DFT results

Within r2SCAN-D4//PBE0-D3(BJ), the gas-phase reaction BBr2 → BBr + Br (remark: not checked against measurements) is found to have a DH_298 (bond dissociation enthalpy) of 311.9 kJ/mol.

Within RPBE + defect scattering theory, a nickel-on-silicon antisite in Ni3Si (space group Pm-3m) (remark: not checked against measurements; it's magnetic in only some functionals) is found to have a Δρ0/c in the dilute limit of 73.2 μΩ cm per at.%.

Within r2SCAN+rVV10, a free-standing (001) film of 6 cation layers cut from tetragonal (P42/nmc) HfO2 (indexed on a 3.6 × 3.6 × 5.2 Å cell, with 4 H2O taken up on each face per 25 Å² cell) (remark: not checked against measurements; the film left that phase as it relaxed, and what it became depends on the search; some molecules are loosely bound and turn easily; sensitive to the arrangement of H) is found to have a mean Bader charge of H2O bound to no cations (at the face with the higher vacuum level) of 0.00 e.

Within LDA, polar o-phase HfO2 with Zr on 75% of cation sites, the dopants occupying neighbouring cation planes one after another, perpendicular to the Pca2_1 c axis (zero stress, Zr24Hf8O64 supercell, single domain, axis 1 ∥ long axis, axis 3 ∥ P (fluorite reference)) (remark: not checked against measurements) is found to have an elastic modulus C44 of 89 GPa, an elastic modulus C55 of 96 GPa and an elastic modulus C66 of 135 GPa.

Within r2SCAN with semicore states, an O atom (bonded to 3 In at 2.04 to 2.08 Å) in non-crystalline InGaZnO4 formed by cooling at 270 kelvin per picosecond (sample 2, generated by quenching, no defect introduced) (remark: such values missed their lab check; a learned potential made the glass) is found to have a ¹⁷O C_Q of 4.53 MHz.

the surface reaction CH2CH(C)O_ads → CHCH(C)O_ads + H_ads on single-crystal Mo(111) was studied in rev-vdW-DF2 (remark: not checked against measurements), where its energy change of the surface reaction, each species adsorbed on its own equals -0.40 eV.

Within HSE06 on r2SCAN geometries, an O atom (bonded to 1 In and 2 Zn; 3.46 Å from the defect) at an O vacancy (charge 0; the missing O was bonded to 2 In, 1 Ga and 1 Zn; nearest metals Zn at 1.8 Å, In at 1.8 Å, Ga at 2.3 Å, In at 2.6 Å and Zn at 3.3 Å) in amorphous InGaZnO_x (In/Ga/Zn molar ratio 1/3/6) (remark: such values missed their lab check; a learned potential made the glass; it may ionize in a larger cell; the sign means little, as η is near 1) is found to have a ¹⁷O C_Q of -5.14 MHz.

Within scalar-relativistic CCSD(T), a single gas-phase pair of neutral Nb and Lu atoms (lowest electronic state found, relative to the separated-atom limit) (remark: not checked against measurements; less sure, as one determinant describes the pair poorly) is found to have a pair interaction energy at an interatomic distance of 1.8 Å of 2.828 eV and a pair interaction energy at an interatomic distance of 2.2 Å of -1.442 eV.

Within r2SCAN+rVV10, initially bare cubic TaN(100), after adsorbing 1.3 O per nm² (0.77 nm² cell) (remark: a rebuilt layer, which a real surface needn't reach; the starting surface has a lower form) is found to have an electron work function of 3.98 eV and a work function change relative to the unmodified surface of 0.85 eV.

the gas-phase reaction Zr(NEtMe)4 + HF → ZrF(NEtMe)3 + HNEtMe was studied in ωB97M(2)//PBE0-D3(BJ) (remark: not checked against measurements; the reactants first form a complex; the barrier from the reactants' complex may be much higher), where its Δ‡H (one step, 298 K, from separated reactants) equals -46.4 kJ/mol.

Within HSE06-D3(BJ)//r2SCAN+rVV10 with a ωB97M-V cluster correction, the etch step (*O)2SiF2 + SF4(g) → (*O)SiF3 + *OSF3 (SF4 breaking the Si-O back bond; once the site has reacted with 1 HF) on (101)-oriented α-cristobalite SiO2 with 4.9 single surface silanol groups per square nanometer (periodic slab with a lateral area of 1.63 nm²) (remark: r2SCAN+rVV10 missed its lab check on barriers) is found to have a reaction barrier measured from the adsorbed initial state of 1.18 eV, a relative TS energy (separated reactants = 0) of 0.72 eV, an Ea,rev of 0.25 eV and an overall reaction barrier, taken as the greatest climb from any state to one after it of 1.18 eV.

Within LAK ΔSCF on r2SCAN geometries, the metal atom (of those within 4 Å) whose 1s level changes most at interstitial H (charge +1) in amorphous In-Ga oxide (In:Ga = 1:5) (remark: not checked against measurements; a learned potential made the glass; some sites include a lasting rearrangement of the glass) is found to have a 1σ scatter in ΔEB(Ga 2p) over 7 sites where the atom is Ga of 0.30 eV.

Within r2SCAN+rVV10, t-phase ZrO2 (space group P42/nmc) with 37.5 cation% Sn (fully relaxed, single Zr20Sn12O64 SQS) (remark: not checked against measurements) is found to have a smallest pseudocubic lattice constant of 5.070 Å, a second-longest pseudocubic lattice parameter of 5.079 Å and a longest pseudocubic lattice parameter of 5.343 Å.

the surface reaction CHCHCHCHC_ads → CCHCHCHC_ads + H_ads on single-crystal Rh(111) was studied in harmonic transition-state theory on optB88-vdW//rev-vdW-DF2 (remark: the same calculation in rev-vdW-DF2 missed its lab check on barriers), where its log10(kf/s⁻¹) at 200 °C equals 10.2, its log10(kf/s⁻¹) at 300 °C equals 10.8, its log10(kf/s⁻¹) at 400 °C equals 11.3 and its log10 of the reverse rate constant in s⁻¹ at 300 °C, per site at unit coverages equals 7.5.

B on Ga's site next to a vacancy of Ga in wurtzite GaN (space group P63mc) (net spin 2 μB at charge +1 and 3 μB at charge 0) was studied in DD-r2SCAN (remark: the same atoms are lower as another defect; may be a broken-symmetry spin state; the spin is unsure; such values missed their lab check), where its vertical emission energy for radiative capture of an electron by the defect in charge state +1 equals 2.16 eV, its vertical optical transition energy for electron ionization at q = 0 equals 3.21 eV, its vertical emission energy for radiative hole capture at charge state 0 equals 0.48 eV and its vertical optical transition energy for hole ionization at q = +1 equals 1.53 eV.

Within transition-state theory on r2SCAN-D4//PBE0-D3(BJ), the gas-phase reaction Y(nPr)3 → YH(nPr)2 + propene (remark: not checked against measurements; the saddle lies below the separated products) is found to have a log10 of the first-order rate coefficient at the high-pressure limit, in s⁻¹, at 200 °C of 6.6, a log10 of the first-order rate coefficient at the high-pressure limit, in s⁻¹, at 300 °C of 7.8 and a log10 of the first-order rate coefficient at the high-pressure limit, in s⁻¹, at 400 °C of 8.7.